DFT results

Q: What does harmonic transition-state theory on RPBE//rev-vdW-DF2 give for transfer of the cyclo-CCHCHCHCHCH ligand from the Ru adatom of Ru(cyclo-CCHCHCHCHCH)* to the Ru(10$\bar{1}$1) surface (remark: an adsorbate's ring lies on the surface, and has nearly left its metal)?
A: The log10 of the forward rate coefficient in s⁻¹ at 200 °C is 7.6, the log10 of the forward rate coefficient in s⁻¹ at 300 °C is 8.6 and the log10 of the forward rate coefficient in s⁻¹ at 400 °C is 9.3.

Q: What does harmonic transition-state theory on RPBE//rev-vdW-DF2 give for the reaction MoH2Cp2* → MoHCp2* + H* on Mo(111) (remark: an adsorbate's ring lies on the surface, and has nearly left its metal; it probably has a faster way to split)?
A: The log10 of the forward rate coefficient in s⁻¹ at 200 °C is 13.0, the log10 of the forward rate coefficient in s⁻¹ at 300 °C is 13.1, the log10 of the forward rate coefficient in s⁻¹ at 400 °C is 13.1 and the log10(k$_{rev}$/s⁻¹) at 300 °C, per site at unit coverages is 10.8.

Task: estimate the harmonic transition-state theory on r2SCAN+rVV10//rev-vdW-DF2 result for the surface reaction NH* + O* → OH* + N* on the Rh(100) surface (remark: the same calculation in rev-vdW-DF2 missed its lab check on barriers).
Answer: log10 of the forward rate constant in s⁻¹ at 200 °C, per site at unit coverages 0.2, log10 of the forward rate constant in s⁻¹ at 300 °C, per site at unit coverages 2.3, log10 of the forward rate constant in s⁻¹ at 400 °C, per site at unit coverages 3.8 and log10(k$_{rev}$/s⁻¹) at 300 °C, per site at unit coverages 4.0

Q: What does harmonic transition-state theory on r2SCAN+rVV10//rev-vdW-DF2 give for the elementary step Al(CH$_{3}$)$_{2}$Cl* → Al(CH$_{3}$)$_{2}$* + Cl* on RuAl(100) (Al termination) with PF$_{3}$ pre-adsorbed at 1.9 per nm² (A = 1.07 nm²) (remark: the same calculation in rev-vdW-DF2 missed its lab check on clean surfaces' barriers; an adsorbed state may be short-lived; may be too fast, as any rise to the separated fragments isn't counted)?
A: The log10 of the forward rate coefficient in s⁻¹ at 200 °C is 7.6, the log10 of the forward rate coefficient in s⁻¹ at 300 °C is 8.5 and the log10 of the forward rate coefficient in s⁻¹ at 400 °C is 9.2.

Task: estimate the harmonic transition-state theory on optB88-vdW//rev-vdW-DF2 result for the reaction Al(CH3)(Cp)* → Al(CH3)* + (Cp)* on Al-terminated NiAl(100) (remark: the same calculation in rev-vdW-DF2 missed its lab check on barriers; an adsorbate's ring lies on the surface, and has nearly left its metal; no saddle, as the path falls straight to the products).
Answer: log10 of the forward rate coefficient in s⁻¹ at 200 °C 11.2, log10 of the forward rate coefficient in s⁻¹ at 300 °C 11.6 and log10 of the forward rate coefficient in s⁻¹ at 400 °C 11.9

Task: estimate the harmonic transition-state theory on r2SCAN+rVV10//rev-vdW-DF2 result for SiH$_{2}$OC(CH$_{3}$)(CHC(CH$_{3}$)(O))(ads) → SiHOC(CH$_{3}$)(CHC(CH$_{3}$)(O))(ads) + H(ads) on Ir(100) (remark: the same calculation in rev-vdW-DF2 missed its lab check on barriers; the saddle is mainly another motion than the bond's breaking).
Answer: log10 of the forward rate coefficient in s⁻¹ at 200 °C 11.3, log10 of the forward rate coefficient in s⁻¹ at 300 °C 11.6, log10 of the forward rate coefficient in s⁻¹ at 400 °C 11.9 and log10(k$_{rev}$/s⁻¹) at 300 °C, per site at unit coverages -0.3

Q: What does harmonic transition-state theory on RPBE//rev-vdW-DF2 give for the reaction HfHCp(NH)* → HfCp(NH)* + H* on Hf/N-terminated HfN(100)?
A: The log10 of the forward rate coefficient in s⁻¹ at 200 °C is 1.2, the log10 of the forward rate coefficient in s⁻¹ at 300 °C is 3.3, the log10 of the forward rate coefficient in s⁻¹ at 400 °C is 4.8 and the log10(k$_{rev}$/s⁻¹) at 300 °C, per site at unit coverages is 8.5.

Task: estimate the harmonic transition-state theory on RPBE//rev-vdW-DF2 result for the reaction Co(iPr-amd)2* → Co(CH3CH(CH3)NC(CH2)NCH(CH3)CH3)(iPr-amd)* + H* on Si-terminated CoSi2(111) precovered with 4.0 CH3 per nm² (1.49 nm² cell, iPr-amd: N,N'-diisopropylacetamidinate) (remark: may be too fast, as any rise to the separated fragments isn't counted; may be bound too weakly, as this method favours another spin; the reactant is unbound in this method, so this means little).
Answer: log10 of the forward rate coefficient in s⁻¹ at 200 °C -10.0, log10 of the forward rate coefficient in s⁻¹ at 300 °C -6.1 and log10 of the forward rate coefficient in s⁻¹ at 400 °C -3.4

Q: What does harmonic transition-state theory on rev-vdW-DF2 give for the reaction AlH(N(CH3)2)* → Al(N(CH3)2)* + H* on Al/Cu-terminated θ-CuAl2(101) (remark: this method missed its lab check on barriers)?
A: The log10 of the forward rate coefficient in s⁻¹ at 200 °C is 6.6, the log10 of the forward rate coefficient in s⁻¹ at 300 °C is 7.8, the log10 of the forward rate coefficient in s⁻¹ at 400 °C is 8.6 and the log10(k$_{rev}$/s⁻¹) at 300 °C, per site at unit coverages is 7.4.

Task: estimate the harmonic transition-state theory on r2SCAN+rVV10//rev-vdW-DF2 result for MoO$_{2}$Cl* ⟶ MoOCl* + O* on a 8.9 nm⁻² O-precovered, Si-terminated Mo$_{3}$Si(110) surface (A = 1.35 nm²) (remark: the same calculation in rev-vdW-DF2 missed its lab check on clean surfaces' barriers; the surface itself rearranges; the layer rearranges into a higher form than its reference, and a lower one may exist; the layer has a lower arrangement that the search missed; the barrier may be far too high, as the path may not begin at the reactant's lowest pose).
Answer: log10 of the forward rate coefficient in s⁻¹ at 200 °C 6.7, log10 of the forward rate coefficient in s⁻¹ at 300 °C 7.8 and log10 of the forward rate coefficient in s⁻¹ at 400 °C 8.6

Task: estimate the harmonic transition-state theory on r2SCAN+rVV10//rev-vdW-DF2 result for the HfSi(210) surface reaction CH$_{3}$Br* → CH$_{3}$* + Br* (Si-terminated slab, cell edges b < c < a) (remark: the same calculation in rev-vdW-DF2 missed its lab check on barriers).
Answer: log10 of the forward rate coefficient in s⁻¹ at 200 °C 5.4, log10 of the forward rate coefficient in s⁻¹ at 300 °C 6.7, log10 of the forward rate coefficient in s⁻¹ at 400 °C 7.6, log10(k$_{rev}$/s⁻¹) at 300 °C, per site at unit coverages -4.5 and reactive sticking coefficient at 300 °C (log10) -0.9

Q: What does harmonic transition-state theory on r2SCAN+rVV10//rev-vdW-DF2 give for the reaction Ni(dmap)* → Ni(CH3N(CH3)CH2C(CH3)O)* + H* on Al-terminated Ni2Al3(10-11) (dmap: 1-dimethylamino-2-propoxide) (remark: the same calculation in rev-vdW-DF2 missed its lab check on barriers)?
A: The log10 of the forward rate coefficient in s⁻¹ at 200 °C is -0.5, the log10 of the forward rate coefficient in s⁻¹ at 300 °C is 1.9, the log10 of the forward rate coefficient in s⁻¹ at 400 °C is 3.7 and the log10(k$_{rev}$/s⁻¹) at 300 °C, per site at unit coverages is 4.6.